Simulation summary

We ran RPBE at r2SCAN's lattice on N on the O site in alpha-aluminum oxide (charge 0, C2 symmetry) and found that its mean distance from N to 2 Al neighbours (for the defect's N) is 1.882 Å.